Calculated properties

Crystal & Symmetry & Case & Theory & Average distance from each atom to its closest neighbor [Å] & Film thickness (nucleus to nucleus) [Å] & Shortest interatomic distance [Å] \\
\hline
Cd2Y (11-20) & P6/mmm & thickness t = 5.0 Å & GGA-PBE & 3.137 & 3.013 & 3.116 \\